RPBE//rev-vdW-DF2 predicts that the reaction Ir(cod)(Cp)* → Ir(Cp)* + cod* on Ir(211) precovered with 1.6 (Cp) per nm² (1.82 nm² cell, cod: 1,5-cyclooctadiene) (remark: an adsorbate's ring lies on the surface, and has nearly left its metal; the barrier may be far too high, as the path may not begin at the reactant's lowest pose; the path may rise further; only an estimate, as no saddle converged; the reactant is unbound in this method, so this means little) has a forward activation barrier from the adsorbed reactant of 1.95 eV.
r2SCAN meta-GGA gives an O atom (bonded to 2 In and 2 Zn; 2.83 Å from the defect) at an O vacancy holding one H (charge +1; as H on metal; the missing O was bonded to 4 Zn; nearest metals Zn at 1.9 Å, Zn at 1.9 Å, Zn at 1.9 Å, Zn at 2.2 Å and Ga at 3.4 Å) in amorphous 5:1:6 indium-gallium-zinc oxide (remark: not checked against measurements; a learned potential made the glass; without the cell's charged background, about 0.2 eV higher per unit of positive charge; with the core hole its sign may differ) an O 1s BE shift (initial state only) vs. mean O BE of the defect-free film of 0.42 eV and an initial-state contribution to the O 1s binding energy shift, referenced to the same atom with no defect present of 0.15 eV.
HSE06 hybrid DFT gives V_B-Si_B in hexagonal BN (at the measured lattice, charge -3, spin 1/2, about C1 symmetry, nucleus: B with 4 N at 1.54 to 1.57 Å, 2.94 Å from the atom with the most spin) (remark: in a test radical the isotropic part was over 25% off the all-electron value) a ¹¹B Fermi contact term A_iso of 24.3 MHz and an axial part b of the boron-11 hyperfine tensor (where A∥ = a + 2b) of 3.04 MHz.
r2SCAN ΔSCF on r2SCAN+rVV10 geometries predicts that a C atom (bonded to 3 H and N; one of 6 alike) of intact adsorbed ZrCp(NMe2)3 on non-crystalline Al2O3 carrying 7.2 OH per nm² of surface (at a coverage of 0.45/nm²) (remark: its lab check passed, but had no case like this; one small patch, and a learned potential made the glass; the surface is metastable, as it has a lower form; at best metastable, as a reacted form is lower; a bond of the surface opens) has a C 1s binding energy (referenced to the vacuum level of the adsorbate-free surface, calibrated to one measured line) of 290.83 eV.
r2SCAN+rVV10 predicts that the band of the symmetric C-H stretch of CH3 bonded to C (2 modes per cell) at the reacting site after the step O-H* + Hf(MeCp)2Me(OMe) → O-Hf(MeCp)2Me* + MeOH on α-cristobalite SiO2(101) slab bearing 4.9 single silanols (≡Si-OH) per square nanometer of surface (1.6 nm² per periodic cell) (remark: such values missed their lab check in r2SCAN+rVV10; the product may have lower forms) has an intensity-weighted centroid of the harmonic frequencies of 3014 cm-1, an anharmonic frequency (Morse estimate) of 2884 cm-1 and a harmonic wavenumber after deuteration (H → D) of 2169 cm-1.
r2SCAN meta-GGA predicts that an O atom (bonded to 3 Ga; 2.81 Å from the defect) at an O vacancy (charge +2; the missing O was bonded to 1 In and 2 Ga; nearest metals Ga at 2.1 Å, In at 2.1 Å, Ga at 2.6 Å, Ga at 3.0 Å and In at 3.5 Å) in amorphous In-Ga-Zn oxide (In:Ga:Zn = 1:4:1) (remark: such values missed their lab check; a learned potential made the glass) has a C_Q (e²qQ/h) of ¹⁷O of 4.85 MHz and a quadrupolar asymmetry of 0.43.
LAK on r2SCAN geometries predicts that an O atom (bonded to 3 Ga at 1.82 to 2.10 Å) in amorphous indium gallium oxide with an atomic In:Ga ratio of 1:1 (melt-quench model no. 6, without defects) (remark: such values missed their lab check; a learned potential made the glass) has a C_Q (e²qQ/h) of ¹⁷O of 4.82 MHz.
HSE06 on r2SCAN geometries predicts that an O atom (of a hydroxyl; neighbours Ga at 2.05 Å (which has 5 O), In at 2.25 Å (3 O), In at 2.28 Å (6 O); H at 1.021 Å; 1.02 Å from the defect) at interstitial H (charge -1; as a hydroxyl; nearest metals Ga at 2.3 Å, Ga at 2.5 Å, In at 2.6 Å, In at 3.1 Å and In at 3.2 Å) in amorphous 3:2:1 indium-gallium-zinc oxide (remark: such values missed their lab check; a learned potential made the glass; metals trap two of the electrons, and in HSE06 such forms are almost never as stable as charge +1; includes a lasting rearrangement of the glass; the sign means little, as η is near 1) has a C_Q (e²qQ/h) of ¹⁷O of -5.22 MHz and a quadrupolar asymmetry of 0.93.
DFT (PBEsol) gives the band of the bend of OH bonded to two Hf (the 2nd highest in wavenumber of 3 such; one mode per cell) at the reacting site before the step O-H* + HfCp2Cl2 → O-Hf(C5H5)2Cl* + HCl on hydroxylated m-HfO2(-111) (2.3 terminal OH and 2.3 μ-OH per nm²) (1.3 nm² per periodic cell) (remark: not checked against measurements; other bonds also changed, which the equation doesn't show) an infrared band strength per cell for out-of-plane polarisation of 53 km/mol.
detailed balance with unit sticking on rev-vdW-DF2 gives CH3CCH adsorbed on the Al/Cu-terminated (001) surface of η2-CuAl, indexed with b < c < a (remark: this method missed its lab check on binding energies) a log₁₀ of the desorption rate coefficient in s⁻¹ at 200 °C of -3.0, a log₁₀ of the desorption rate coefficient in s⁻¹ at 300 °C of 0.5 and a log₁₀ of the desorption rate coefficient in s⁻¹ at 400 °C of 2.9.
HSE06 hybrid DFT predicts that molecular N2 at an interstitial site in a-Ga2O3 (remark: a learned potential made the glass; not checked against measurements; a lower hop is often missed; one hop doesn't show how mobile it is) has a standard deviation across sites adjoining voids of the lowest barrier height ΔE‡ for one-step relocation of N2 (net charge 0) of 0.76 eV.
r2SCAN-D4//ωB97X-D3(BJ) predicts that the ligand redistribution TaH3Br2(g) + SiH4(g) → TaH4Br(g) + SiH3Br(g) (remark: not checked against measurements) has an enthalpy change of the reaction at 298 K of 127.8 kJ/mol.